{"formula": "AlN(10-10) passivated with one NH2 group on every outermost Al and one H atom on every outermost N", "case": "band of the antisymmetric Hf-N stretch of N bonded to two C and Hf (mixed with the rock of CH3 bonded to N; one mode per cell) at the reacting site after the step N-H* + Hf(NMe2)4 → N-Hf(NMe2)3* + HNMe2, 0.9 nm² cell", "xc": "r2SCAN+rVV10", "remark": "noisy force constants; the product may have lower forms", "bond-parallel Cartesian force constant k∥ between the two bonded atoms [eV/Å²]": 13.5}